DFT results

Cu substituting for Co at the Σ3 (112)[1-10] symmetric tilt grain boundary in fluorite CoSi2, 2.89 solute atoms per nm² / DFT-r2SCAN (remark: the solute changed the boundary's structure) / shortest Cu-Si distance: 2.32 Å / shortest Cu-Co distance: 2.43 Å / Bader charge of the Cu solute: -0.63 e / expansion normal to the boundary, relative to the clean one: 0.06 Å